crystal; space group; system; functional; remark; result
α-Al2O3; R-3c; C on O's site next to La on Al's site, in its lowest form at each charge; HSE06; not checked against measurements; "relaxation volume (charge state -1, electron reservoir at the VBM) 24.7 Å³; relaxation volume ΔV_rel of the -1 charge state, Fermi energy at the conduction band edge 16.5 Å³"
wurtzite ZnO; P63mc; Ag on Zn's site next to a vacancy of Zn, in its lowest form at each charge; HSE06; not checked against measurements; "relaxation volume (charge state -1, electron reservoir at the VBM) 2.9 Å³; relaxation volume ΔV_rel of the -1 charge state, Fermi energy at the conduction band edge 0.3 Å³; strain derivative of the defect formation energy, dE_f/dε, for biaxial tension in the (001) plane, q = -1, E_F at the VBM -36 meV/%; rate of change of the formation energy with uniaxial-stress tensile strain along [100], q = -1, Fermi energy at the valence band edge, lowest value over orientations -35 meV/%; maximum strain derivative of the defect formation energy over orientations, uniaxial tension along [100], charge state -1, Fermi level at the VBM 2 meV/%"